corundum (Al₂O₃), Ga–Ga complex (Ga_{Al}–Ga_{Al}), charge +1, spin 1/2, about C1 symmetry, nucleus: Al with 6 O at 1.85 to 1.97 Å, 3.31 Å from the atom with the most spin
functional: DD-PBE0 on HSE06 geometries
remark: the sign means little, as η is near 1
quadrupole coupling eQVzz/h of ²⁷Al: 1.91 MHz

wurtzite AlN (P63mc), Ca on Al's site next to Sc on Al's site, charge 0, spin 1/2, about C1 symmetry, nucleus: Al with 4 N at 1.85 to 1.90 Å, 1.9 Å from the atom with the most spin
functional: r²SCAN on HSE06 geometries
quadrupole coupling eQVzz/h of ²⁷Al: 5.55 MHz
net spin on the atom (in its Voronoi cell): -0.006 electrons